AlSiS [R-3m, #166] by HSE06 => calculated band gap 1.49 eV
Sc8Cu4Ga32S [P4/mmm], no spin by r2SCAN => calculated band gap 0.00 eV
ReBe8Zn7S16 [P1, #1] by HSE06 => calculated band gap 1.39 eV
Sb2O(SO4)2 [P41212] by PBEsol => calculated band gap 4.18 eV
Ge2Te3 [P1, #1] by G0W0 with spin-orbit coupling => calculated band gap 1.97 eV
Cu2Pd5Sb [I4/mmm, #139] by r2SCAN => calculated band gap 0.00 eV
rock-salt lutetium(III) nitride by HSE06 => calculated band gap 0.85 eV [lab value: band gap = 1.6 eV (rock-salt)]
PuAl3 [Pm-3m] by r2SCAN => calculated band gap 0.00 eV
Ga8Cu7AgO16 [C2/m, #12] by r²SCANh => calculated band gap 2.08 eV
GeAs4Se8 [F-43m, #216] by DD-r²SCANH with spin-orbit coupling => calculated band gap 0.81 eV
PdCaF6 [R-3, #148] by PBE0 => calculated band gap 5.43 eV
PtSrTeO6 [P312, #149] by G0W0 with spin-orbit coupling => calculated band gap 4.47 eV
La3PI3 [I4_132, #214] by r2SCAN => calculated band gap 0.00 eV
yttrium orthoborate (YBO3) [Cmcm, #63] by an optimally tuned hybrid with spin-orbit coupling => calculated band gap 8.47 eV
Pr3GaO6 [Cmc21] by HSE06 (remark: 4f levels left out) => calculated band gap 5.26 eV
clinopyroxene MnCaSi2O6 by HSE06 => calculated band gap 4.61 eV
strontium tellurite (SrTeO3) [P2_1/m, #11] by HSE06 => calculated band gap 3.10 eV
Ti4Tl2O9 [C2/m, #12] by HSE06 => calculated band gap 4.07 eV
Mg2CdO3 [Cmc21] by HSE06 => calculated band gap 3.41 eV
KBiW2O8 [C2/c] by DD-r²SCANH with spin-orbit coupling => calculated band gap 4.22 eV
LBGO (LaGeBO5) [P3_1, #144] by HSE06 => calculated band gap 6.09 eV
CuDyOSe [P4/nmm, #129] by HSE06 (remark: 4f levels left out) => calculated band gap 2.40 eV
BiPd6Mn [Fm-3m, #225] by r2SCAN => calculated band gap 0.00 eV
ZnAg2F4 [Pbam, #55] by r²SCAN+rVV10 => calculated band gap 1.20 eV